- orthorhombic Zr₃IrCu₂ in #65: r²SCAN g(E_F) 0.83 per eV per atom
- tetragonal La₂ScNi₃Ge₄ in #115: r²SCAN V_zz(La) 5.99 ×10²¹ V/m², La quadrupolar asymmetry parameter η_Q 0.53, La quadrupolar coupling magnitude 29.8 MHz, highest-frequency La NQR line 6.20 MHz, V_zz(Sc) -0.55 ×10²¹ V/m², Sc quadrupolar asymmetry parameter η_Q 0.00